Computed values

SnPb<sub>2</sub>S<sub>3</sub> in Pmmn by HSE06 -> cell parameter a 4.186 Å, lattice parameter b 12.55 Å, cell parameter along the c axis 6.138 Å, ρ 6.483 g cm⁻³, mean NN distance 2.709 Å, shortest nearest-neighbor distance 2.576 Å
Pt<sub>2</sub>Sn<sub>2</sub>HfS<sub>10</sub> in P3m1, antimony substituting for tin (site 1 of 2), 1 in 6 by r2SCAN+rVV10 -> cell parameter a 3.610 Å, cell parameter along the c axis 28.13 Å, average nearest-neighbor distance at the 6-coordinate dopant site 2.608 Å, relative change in volume per atom 0.392 %
ordered TiIn<sub>0.8</sub>Ga<sub>0.2</sub> in P4/mmm by r2SCAN -> cell parameter a 2.949 Å, cell parameter along the c axis 20.95 Å, ρ 6.999 g cm⁻³, mean NN distance 2.896 Å, shortest nearest-neighbor distance 2.772 Å
ordered PdGe<sub>0.5</sub>Si<sub>0.5</sub> in P2<sub>1</sub> by PBEsol -> cell parameter a 4.951 Å, lattice parameter b 4.705 Å, cell parameter along the c axis 5.155 Å, ρ 8.725 g cm⁻³, mean NN distance 2.480 Å, lattice angle β of the conventional cell 96.37 °